First-principles data

Crystal, Symmetry, Functional, Result
Y2CaSi2S8, Cc, DFT (r2SCAN), effective mass of holes in a direction inclined at 3° to [10−1] 3.5 m0; effective hole mass parallel to b 9.0 m0; hole mass 20° off the ab-plane normal 10 m0
C10H8CdCl2N2, C2/c, r²SCAN+rVV10, effective hole mass along a direction tilted 4° from the normal to the b–c plane 1.2 m0; hole eff. mass (4° from c) 7.3 m0; effective hole mass parallel to b 7.7 m0
Fr2MnF5, P4/mmm, r²SCAN+U, mh* along c 1.0 m0
GaHfCl5, C2/c, r²SCAN+rVV10, hole effective mass perpendicular to the bc plane 1.0 m0; effective hole mass parallel to b 2.6 m0; mh* along c 3.3 m0